1. Ac2MnN4 [P2_1/m]: r2SCAN formation energy from the elements -1.0 eV atom⁻¹